Computed values

AlLaSeS (Pm, monoclinic), (001) in-plane biaxial strain of +1.6% by PET-OMAD-S (machine-learned potential) → softest optical mode frequency at q = 0 (negative if unstable) 89.55 cm⁻¹
Ag2ZnSiS4 (I-4), +1.6% uniaxial strain along [110] by HSE → average strain perpendicular to the loading direction -0.569 %
MgGa₃Ba (I4mm, tetragonal) by HISS → D(E) averaged from about 0.2 eV below to about 0.2 eV above EF 0.269 states/eV per atom
K₃Fr₂Cl₅ (C2/m, monoclinic) by r²SCAN → softest optical mode frequency at q = 0 (negative if unstable) 31.62 cm⁻¹
CuNiPtSc (Pmmm, orthorhombic) by GGA-PBEsol → ν (Hill average) 0.316, longitudinal acoustic velocity (polycrystalline average) 4.963 km s⁻¹, polycrystalline shear wave velocity 2.573 km s⁻¹, elastic Debye temperature θD 358.5 K
LuMgNO (P4/mmm), on the lattice of LuFeNO by GGA-PBEsol → softest optical mode frequency at q = 0 (negative if unstable) 99.14 cm⁻¹
ZnCuIr₂ (P4mm, tetragonal) by MACE-MPA-0 (machine-learned potential) → Hill shear modulus 96.09 GPa, E_Hill 250.4 GPa, single-crystal elastic constant C11 421.2 GPa, single-crystal elastic constant C12 119.7 GPa, single-crystal elastic constant C13 169.2 GPa, single-crystal elastic constant C33 221.2 GPa
SnZnMn (P4/nmm, tetragonal), cell parameters taken from MnZnGe by r²SCAN (remark: without LO-TO splitting) → highest optical phonon frequency at Γ 277 cm⁻¹
Al5As4Sb (I-4), +0.8% uniaxial strain along [001] by HSE → computed bandgap 1.96 eV
Mo₃N (P6₃22, hexagonal) by HSE → D(E) averaged from about 0.2 eV below to about 0.2 eV above EF 0.533 states/eV per atom
AuTi₃ (P4/mmm, tetragonal) by MACE-MPA-0 (machine-learned potential) (remark: without LO-TO splitting) → highest optical phonon frequency at Γ 257 cm⁻¹
SrLaPt2Sb2 (P-3m1) by GGA-PBEsol → volume per atom 25.6 Å3/atom
GeSi6C (R3m), +1.6% uniaxial strain along [1-100] by BEEF-vdW → volume per atom 18.6 Å3/atom
MoV₂Te₆ (C2/m, monoclinic), under uniaxial strain of -0.75% in the [010] direction by HISS (remark: doubtful) → D(E) averaged from about 0.2 eV below to about 0.2 eV above EF 0.191 states/eV per atom
TlKGeCl₆ (F4̄3m, cubic) by r²SCAN (remark: doubtful) → reciprocal of the direction-averaged inverse hole effective mass 1.534 mₑ
rhombohedral graphite (C) (R-3m), +1% uniaxial strain along [11-20] by GFN1-xTB (tight binding) (remark: without LO-TO splitting) → highest optical phonon frequency at Γ 1485 cm⁻¹; vs experiment: unstrained C (diamond, Fd-3m): highest zone-centre phonon = 1331 cm⁻¹ (Raman)